Computed values

## Ba5Al6 in P-6m2
TASK results
density of states within about 0.4 eV of the Fermi level: 0.592 states/eV per atom

## VTi2Hf2Se10 in C2/m, No. 12
rVV10 results
density of states within about 0.4 eV of the Fermi level: 0.386 states/eV per atom
spin polarisation near the Fermi level: 45.73 %
shear modulus (Hill average): 20.69 GPa
Young's modulus (Hill average): 52.40 GPa
largest spin moment on one atom: 1.231 μB
Poisson's ratio (Hill average): 0.266

## Ge5Si4C in Imm2, No. 44, neutral Si vacancy (site 2 of 4), 50-atom cell
DFT (PBEsol) results
density of states within about 0.4 eV of the Fermi level: 0.135 states/eV per atom

## LaY4Se5 in R-3m, neutral H interstitial, 30-atom cell
DFT (r2SCAN) results
density of states within about 0.4 eV of the Fermi level: 0.462 states/eV per atom

## In3Te4 in R-3m, No. 166
optB88-vdW results
density of states within about 0.4 eV of the Fermi level: 0.260 states/eV per atom

## Mo3V8Hf in P3m1, No. 156
hybrid DFT (HSE06) results
density of states within about 0.4 eV of the Fermi level: 0.469 states/eV per atom

## Zn8Au3AgTi4 in I4/mmm, No. 139
DFT (PBEsol) results
density of states within about 0.4 eV of the Fermi level: 0.873 states/eV per atom

## Mn12Th in I4/mmm, No. 139
DFT (PBEsol) results
density of states within about 0.4 eV of the Fermi level: 1.422 states/eV per atom
spin polarisation near the Fermi level: -4.30 %
largest spin moment on one atom: 1.066 μB